PBEsol predicts that InGa2AlSb4 (Cm) has a V/N of 30 Å³/atom.
BLYP predicts that HfSn₃S₆Se₂ (#166) has a computed E_g^dir of 0.594 eV.